Relaxed structures from a DFT study of interstitial H at the perfect screw dislocation in InP (F-43m)

They can include metastable forms and reference structures, such as a clean host or a free molecule. Learned potentials proposed many of the starting structures, and made any amorphous part.

The defect in the dipole's cell (HIn288P288, charge -3), relaxed in r2SCAN:
577
Lattice="22.1075 -20.4519 2.0873 21.4886 20.4519 -2.0897 0 0 16.707" pbc="T T T"
In 31.329 10.652 -0.996
P 14.402 9.708 -0.814
P 28.902 9.849 -0.78
In 14.39 7.15 -0.728
P 19.253 6.367 -0.558
P 26.501 6.425 -0.603
P 21.652 9.801 -0.568
In 16.805 10.582 -0.643
In 24.062 10.678 -0.603
P 16.807 13.14 -0.605
In 26.465 14.12 -0.615
In 21.657 7.242 -0.528
P 24.054 13.236 -0.525
In 19.209 14.018 -0.5
P 19.187 16.571 -0.331
In 21.583 17.461 -0.3
In 35.335 0.395 -0.012
In 42.362 0.414 0.037
P 21.473 20.006 -0.002
In 5.942 0.498 0.114
P 26.763 -3.791 0.385
In 14.699 -3.079 0.409
In 31.127 0.684 0.395
P 5.902 3.048 0.417
In 29.185 -2.917 0.472
In 37.442 3.77 0.487
P 35.043 2.88 0.686
In 8.299 3.924 0.674
P 31.643 -7.216 0.835
P 12.351 -4.028 0.817
P 8.307 6.479 0.766
In 12.294 -6.546 0.856
In 32.561 7.239 0.942
P 10.753 9.784 0.994
In 10.744 7.219 1.1
P 32.557 9.801 1.058
P 9.845 -7.244 1.22
H 33.187 -1.167 1.188
In 13.187 10.553 1.249
In 34.067 -6.446 1.25
P 34.028 -3.898 1.322
P 13.235 2.895 1.335
P 30.115 6.526 1.27
In 27.7 10.72 1.336
In 30.14 3.997 1.363
P 15.622 6.328 1.396
P 27.704 13.28 1.435
P 11.134 -0.603 1.523
In 15.634 3.766 1.55
In 18.028 7.194 1.515
In 25.29 7.286 1.487
P 18.027 9.754 1.459
P 25.288 9.845 1.472
In 20.433 10.63 1.523
In 15.598 13.981 1.481
In 7.35 -2.864 1.591
P 27.758 3.017 1.632
P 22.882 6.409 1.564
P 20.426 13.186 1.585
In 22.833 14.066 1.585
P 4.944 -3.776 1.67
In 36.431 -3.071 1.658
P 20.504 2.966 1.71
In 22.901 3.85 1.709
P 22.8 16.618 1.766
In 13.461 0.377 1.923
P 18.232 -0.479 2.045
P 25.317 -0.415 2.046
In 20.607 0.417 2.012
In 27.692 0.444 1.959
P 36.396 -0.52 2.104
P 7.18 -0.342 2.141
In 2.357 0.459 2.11
In 38.784 0.375 2.16
P 20.806 -17.488 2.418
In 23.207 -16.6 2.419
P 23.11 -3.836 2.376
In 18.29 -3.024 2.367
In 25.51 -2.949 2.423
P 15.902 -3.912 2.512
P 38.675 2.92 2.535
In 4.715 3.879 2.525
P 23.184 -14.043 2.568
In 18.345 -13.256 2.621
In 25.593 -13.17 2.642
In 20.746 -9.824 2.616
P 20.738 -7.268 2.557
In 23.142 -6.388 2.557
P 15.936 -14.123 2.742
P 18.34 -10.699 2.681
P 25.594 -10.607 2.664
P 28.011 -7.162 2.704
In 15.904 -6.459 2.665
P 30.466 -3.736 2.68
In 28.001 -9.721 2.798
In 11.059 -2.972 2.788
P 9.55 3.191 2.784
In 13.494 -9.85 2.909
In 30.438 -6.314 2.876
In 33.798 3.804 2.885
P 13.5 -7.302 2.951
In 9.424 0.648 2.968
P 33.791 6.37 2.983
In 31.188 0.701 3.245
P 11.986 6.365 3.233
In 31.337 10.704 3.182
P 35.313 -7.355 3.319
In 11.998 3.795 3.347
In 8.638 -6.3 3.352
In 28.898 7.333 3.397
P 14.401 9.74 3.379
P 28.91 9.887 3.41
In 32.861 -3.031 3.472
P 31.352 3.232 3.466
In 14.403 7.18 3.459
In 16.81 10.593 3.538
P 8.665 -3.731 3.556
P 19.254 6.361 3.621
P 26.498 6.446 3.574
In 21.658 7.239 3.646
P 21.657 9.798 3.609
In 24.066 10.675 3.575
P 16.81 13.15 3.581
In 26.473 14.115 3.56
P 37.699 -3.918 3.718
P 16.875 2.923 3.684
In 26.519 3.886 3.696
P 24.062 13.231 3.652
In 19.214 14.026 3.684
In 3.715 -2.944 3.808
P 24.114 3.011 3.816
In 19.272 3.801 3.773
In 40.092 -3.032 3.863
P 19.189 16.58 3.858
In 21.59 17.469 3.886
P 14.574 -0.516 4.079
P 21.784 -0.441 4.136
P 28.974 -0.34 4.078
In 16.958 0.382 4.072
In 24.154 0.463 4.116
P 40.044 -0.486 4.184
P 3.528 -0.41 4.176
In 42.419 0.416 4.212
P 21.492 20.014 4.205
In 35.26 0.379 4.259
In 5.91 0.452 4.259
In 21.892 -2.987 4.44
P 24.417 -17.445 4.493
In 19.588 -16.649 4.538
P 19.499 -3.874 4.472
In 19.522 -6.426 4.641
P 26.746 -3.774 4.563
In 14.639 -3.047 4.57
In 29.147 -2.861 4.643
P 5.948 3.022 4.586
P 19.565 -14.091 4.694
P 26.801 -14.013 4.737
In 21.972 -13.211 4.667
P 21.965 -10.653 4.708
In 24.375 -9.776 4.743
P 17.123 -7.302 4.747
P 24.367 -7.216 4.666
P 32.926 -0.599 4.658
In 37.44 3.775 4.671
In 17.126 -9.852 4.783
In 26.776 -6.332 4.761
In 14.721 -13.263 4.863
In 29.204 -13.141 4.922
P 29.207 -10.588 4.907
P 35.042 2.891 4.879
In 8.34 3.97 4.881
P 14.72 -10.712 4.959
P 31.642 -7.243 5.013
In 12.246 -6.331 5.017
P 12.212 -3.758 4.96
P 8.315 6.509 4.954
In 31.638 -9.803 5.132
In 32.542 7.242 5.117
P 10.757 9.784 5.176
P 32.549 9.805 5.227
In 10.762 7.216 5.286
P 9.845 -7.185 5.4
In 34.09 -6.564 5.391
P 34.152 -4.043 5.453
P 13.236 2.856 5.493
P 30.108 6.494 5.467
In 13.179 10.579 5.45
In 27.691 10.74 5.522
In 30.092 3.943 5.582
P 15.625 6.318 5.571
P 18.031 9.754 5.637
P 27.701 13.292 5.623
In 15.617 3.75 5.73
P 22.874 6.409 5.745
In 18.026 7.193 5.693
In 25.281 7.284 5.671
P 25.285 9.844 5.653
In 20.438 10.63 5.7
In 15.589 13.982 5.667
P 4.964 -3.789 5.844
In 36.503 -3.084 5.82
In 7.383 -2.901 5.768
In 9.51 0.503 5.801
P 27.701 3.055 5.809
P 20.438 13.188 5.762
In 22.845 14.073 5.761
P 20.494 2.964 5.892
In 22.892 3.852 5.89
P 22.827 16.627 5.941
In 13.309 0.294 6.125
In 27.746 0.507 6.113
P 18.176 -0.478 6.193
P 36.553 -0.547 6.22
P 25.36 -0.393 6.222
In 20.552 0.413 6.181
P 7.155 -0.394 6.288
In 2.4 0.45 6.329
In 38.886 0.389 6.308
In 18.255 -3.022 6.53
P 20.815 -17.49 6.6
In 23.214 -16.606 6.603
P 23.108 -3.828 6.559
In 25.505 -2.93 6.607
P 23.19 -14.049 6.748
P 20.736 -7.262 6.74
In 23.141 -6.383 6.738
P 15.866 -3.903 6.664
P 38.688 2.92 6.707
In 4.738 3.862 6.678
In 18.342 -13.25 6.801
In 25.599 -13.178 6.827
P 25.589 -10.619 6.843
In 20.745 -9.818 6.797
In 15.888 -6.448 6.83
P 30.407 -3.796 6.817
P 15.934 -14.117 6.925
P 18.338 -10.692 6.864
P 27.991 -7.198 6.878
P 32.923 -0.602 6.928
P 9.532 2.941 6.909
In 28.001 -9.756 6.981
In 30.41 -6.353 7.046
In 13.481 -9.831 7.051
P 13.476 -7.28 7.054
In 33.729 3.78 7.053
In 11.087 -2.902 7.213
P 33.765 6.35 7.153
P 11.239 -0.399 7.305
In 32.837 -3.12 7.403
P 11.971 6.295 7.408
In 31.328 10.684 7.36
P 35.289 -7.319 7.539
In 11.933 3.696 7.485
P 14.401 9.705 7.546
In 8.636 -6.282 7.55
P 31.319 3.021 7.589
In 14.381 7.141 7.628
In 28.882 7.342 7.563
P 28.897 9.886 7.587
In 16.804 10.581 7.715
In 26.477 14.133 7.745
P 8.66 -3.73 7.777
P 19.251 6.361 7.8
P 26.488 6.444 7.758
In 21.655 7.24 7.83
P 21.656 9.8 7.79
In 24.065 10.682 7.754
P 16.807 13.141 7.758
P 24.065 13.239 7.834
P 37.685 -3.919 7.924
P 16.868 2.909 7.867
In 26.499 3.885 7.905
In 19.211 14.018 7.855
In 40.076 -3.029 8.049
In 3.75 -2.933 7.989
P 24.097 3.007 7.999
In 19.256 3.802 7.953
P 19.191 16.572 8.026
In 21.59 17.46 8.051
P 28.872 -0.423 8.226
In 35.117 0.321 8.179
P 14.659 -0.528 8.284
P 21.747 -0.439 8.308
In 16.997 0.362 8.285
In 24.132 0.456 8.274
P 39.994 -0.487 8.403
P 3.665 -0.392 8.363
In 42.376 0.41 8.404
P 21.499 20.006 8.353
In 6.096 0.48 8.492
In 31.208 0.572 8.455
P 19.471 -3.868 8.643
In 21.868 -2.985 8.615
P 24.432 -17.45 8.674
In 19.594 -16.641 8.717
P 26.733 -3.801 8.734
In 21.972 -13.213 8.842
P 24.36 -7.229 8.843
In 19.502 -6.421 8.816
In 14.651 -3.045 8.764
In 29.144 -2.926 8.826
P 5.939 3.026 8.773
In 37.393 3.737 8.826
P 19.566 -14.088 8.869
P 26.815 -14.026 8.916
P 21.962 -10.657 8.883
In 24.371 -9.784 8.92
P 17.098 -7.293 8.923
In 26.768 -6.352 8.937
In 14.694 -13.259 9.036
In 17.105 -9.849 8.959
P 34.993 2.82 9.008
In 8.372 3.793 9.009
In 29.223 -13.162 9.132
P 14.691 -10.697 9.123
P 29.217 -10.601 9.097
P 8.34 6.382 9.126
P 31.633 -7.229 9.187
In 12.287 -6.455 9.197
P 12.298 -3.948 9.205
In 31.646 -9.795 9.313
In 32.551 7.234 9.294
P 10.754 9.763 9.349
In 10.757 7.189 9.447
P 32.551 9.794 9.404
P 9.849 -7.217 9.576
In 34.035 -6.394 9.562
P 34.017 -3.818 9.603
P 30.11 6.502 9.617
In 13.174 10.584 9.588
P 13.191 2.824 9.685
In 30.126 3.965 9.683
P 15.606 6.299 9.749
In 27.685 10.708 9.709
P 18.019 9.742 9.815
P 25.274 9.836 9.833
P 27.686 13.26 9.803
In 15.576 14.009 9.825
In 15.579 3.724 9.898
P 22.869 6.399 9.926
In 18.009 7.178 9.868
In 25.275 7.279 9.853
In 20.425 10.622 9.877
P 20.42 13.18 9.94
In 22.827 14.06 9.937
P 4.99 -3.765 10.037
In 36.435 -3.027 9.983
In 7.417 -2.839 9.981
P 27.737 3.018 9.969
P 20.482 2.957 10.073
In 22.88 3.842 10.076
P 22.797 16.612 10.119
P 10.979 -0.773 10.19
In 13.262 0.258 10.267
In 27.696 0.448 10.298
P 18.171 -0.479 10.431
P 36.238 -0.496 10.358
P 25.318 -0.416 10.389
In 2.398 0.448 10.448
In 20.555 0.409 10.39
In 38.663 0.371 10.464
P 7.279 -0.328 10.591
P 23.099 -3.84 10.725
In 18.265 -3.024 10.728
P 20.812 -17.492 10.779
In 23.217 -16.607 10.778
In 25.499 -2.949 10.779
P 23.186 -14.05 10.924
P 20.727 -7.272 10.907
In 23.132 -6.391 10.909
P 15.873 -3.898 10.87
P 38.637 2.913 10.879
In 4.741 3.864 10.877
In 18.323 -13.268 10.971
In 25.598 -13.185 10.996
P 18.326 -10.708 11.03
P 25.592 -10.622 11.018
In 20.733 -9.828 10.968
In 15.886 -6.444 11.026
P 30.454 -3.77 10.987
P 15.913 -14.146 11.083
P 28.003 -7.185 11.055
In 28.001 -9.742 11.153
In 30.425 -6.326 11.227
P 9.549 3.085 11.208
In 33.77 3.766 11.213
In 13.486 -9.847 11.254
P 13.482 -7.299 11.286
In 31.357 0.538 11.319
P 33.78 6.338 11.325
In 11.071 -2.962 11.36
In 31.331 10.656 11.54
P 35.284 -7.31 11.645
P 11.983 6.333 11.595
In 8.62 -6.332 11.717
In 32.843 -2.915 11.696
In 9.548 0.559 11.688
P 31.346 3.079 11.717
In 11.979 3.751 11.694
P 14.388 9.743 11.717
In 14.391 7.176 11.801
In 28.907 7.286 11.756
P 28.905 9.843 11.768
P 26.496 6.431 11.93
In 16.796 10.598 11.884
In 24.05 10.663 11.933
P 16.79 13.158 11.923
In 26.452 14.1 11.915
P 8.647 -3.788 11.968
P 16.834 2.894 12.041
In 26.522 3.873 12.046
P 19.235 6.343 11.975
In 21.64 7.226 12.004
P 21.642 9.785 11.965
P 24.044 13.218 12.009
In 19.196 14.029 12.029
P 37.667 -3.886 12.067
In 19.237 3.781 12.131
In 3.715 -2.95 12.152
In 40.067 -3.023 12.204
P 24.117 3 12.171
P 19.165 16.584 12.2
In 21.567 17.466 12.228
P 29.059 -0.337 12.337
P 14.442 -0.518 12.528
P 39.97 -0.473 12.492
P 3.523 -0.418 12.54
P 21.798 -0.448 12.484
In 16.858 0.351 12.46
In 42.365 0.412 12.532
In 24.176 0.451 12.472
P 21.44 20.012 12.529
In 35.046 0.287 12.585
In 5.907 0.442 12.624
P 24.437 -17.454 12.844
P 19.5 -3.881 12.822
In 21.893 -2.992 12.796
In 19.558 -16.66 12.883
P 26.76 -3.775 12.904
In 29.168 -2.851 12.945
P 32.78 -0.721 12.924
P 19.549 -14.101 13.042
In 21.958 -13.218 13.014
P 24.366 -7.219 13.013
In 19.518 -6.432 12.994
In 14.647 -3.038 12.955
P 5.944 3.014 12.962
In 37.392 3.742 13.022
P 26.811 -14.026 13.088
P 21.957 -10.658 13.056
In 17.117 -9.864 13.134
In 24.368 -9.779 13.089
P 17.118 -7.312 13.094
In 26.776 -6.331 13.106
In 14.708 -13.287 13.21
P 34.999 2.841 13.216
In 8.334 3.965 13.244
In 29.225 -13.177 13.258
P 14.712 -10.733 13.299
P 29.216 -10.615 13.253
P 8.312 6.503 13.317
P 31.647 -7.241 13.362
In 12.251 -6.438 13.401
P 12.26 -3.886 13.408
In 31.64 -9.802 13.48
In 32.55 7.2 13.47
P 10.754 9.788 13.529
In 10.757 7.221 13.63
P 32.551 9.764 13.583
In 34.091 -6.517 13.744
P 34.134 -3.995 13.735
P 9.834 -7.239 13.756
P 30.133 6.393 13.801
In 13.178 10.582 13.794
P 13.19 2.815 13.903
In 30.143 3.815 13.885
P 15.604 6.297 13.921
In 27.683 10.705 13.871
In 18.009 7.18 14.043
In 25.279 7.266 14.025
P 18.016 9.744 13.982
P 25.275 9.826 14.007
P 27.677 13.257 13.974
In 15.58 13.991 14.016
In 7.346 -2.94 14.113
In 15.59 3.724 14.088
P 22.87 6.4 14.097
In 20.423 10.624 14.05
P 20.419 13.183 14.108
In 22.826 14.065 14.111
P 4.928 -3.804 14.208
In 36.47 -3.051 14.189
P 20.497 2.958 14.239
P 27.724 3.031 14.15
In 22.897 3.844 14.241
P 22.793 16.62 14.288
In 27.844 0.485 14.408
P 18.195 -0.493 14.527
In 20.569 0.408 14.525
In 9.381 0.588 14.519
P 36.47 -0.5 14.559
P 25.433 -0.396 14.561
In 38.83 0.383 14.641
P 7.055 -0.438 14.71
In 13.312 0.303 14.694
In 2.341 0.455 14.653
P 20.8 -17.493 14.94
In 23.204 -16.611 14.938
P 23.129 -3.829 14.908
In 18.278 -3.033 14.891
P 15.893 -3.926 15.021
In 25.532 -2.934 14.954
In 4.711 3.881 15.026
P 23.184 -14.052 15.092
In 20.741 -9.825 15.147
P 20.741 -7.268 15.088
In 23.147 -6.384 15.087
P 38.675 2.921 15.054
In 18.326 -13.266 15.151
In 25.593 -13.175 15.164
P 18.333 -10.706 15.212
P 25.587 -10.616 15.188
P 27.997 -7.192 15.222
In 15.898 -6.474 15.188
P 30.417 -3.783 15.154
P 15.919 -14.141 15.275
In 28 -9.75 15.312
In 13.49 -9.89 15.413
P 13.498 -7.345 15.43
In 30.417 -6.342 15.391
P 9.51 3.036 15.356
In 33.757 3.747 15.401
P 33.771 6.326 15.517
In 11.043 -3.135 15.558
In 32.862 -3.174 15.738
P 11.966 6.335 15.769
P 35.284 -7.317 15.887
In 8.612 -6.355 15.895
In 11.932 3.761 15.869
In 28.904 7.295 15.887
P 11.131 -0.607 15.961
P 31.345 3.006 15.985
P 8.606 -3.801 16.127
P 16.883 2.919 16.217
P 37.672 -3.907 16.277
In 3.706 -2.934 16.332
P 24.12 3.003 16.345
In 19.276 3.81 16.3
In 26.53 3.865 16.255
In 40.066 -3.025 16.402
P 33.088 -0.784 16.531
P 21.792 -0.44 16.64
P 28.901 -0.418 16.603
In 17.078 0.385 16.618
In 24.18 0.452 16.604
P 14.747 -0.55 16.669
P 39.98 -0.48 16.734
P 3.552 -0.397 16.711
P 24.411 -17.445 17.018
P 19.498 -3.876 16.996
In 21.893 -2.985 16.964
In 19.583 -16.644 17.06
P 19.565 -14.089 17.218
In 21.971 -13.213 17.189
P 21.966 -10.656 17.234
P 24.369 -7.222 17.194
In 19.518 -6.429 17.169
P 26.799 -14.009 17.262
In 17.113 -9.864 17.313
In 24.375 -9.779 17.268
P 17.116 -7.309 17.275
In 26.779 -6.344 17.284
In 14.698 -13.28 17.395
P 29.208 -10.569 17.439
In 29.197 -13.12 17.463
P 14.701 -10.72 17.492
In 31.641 -9.78 17.662
